We ran transition-state theory on r²SCAN+rVV10 (no better than guessing on published processes) on the initial uptake of HfCl4 after the inhibitor acetic acid (100 Pa; a layer with a one-molecule gap in each cell wherever it stays) on clean Cu(111) vs. amorphous SiO₂ with 4.1 OH/nm² (at 10 Pa precursor) (remark: this method missed its lab check on sticking probabilities; first steps on ideal surfaces, not a film's selectivity; one patch of a glass that a learned potential made; the slab has a lower form; this approach missed its lab check on selectivity; uptake on Cu(111) is rough; uptake on SiO2 may be too low) and found that its log10 of the ratio of the uptake rate on Cu(111) to that on SiO₂ at 150 °C is 0.0 and its log10 of the ratio of the uptake rate on Cu(111) to that on SiO₂ at 250 °C is 0.2.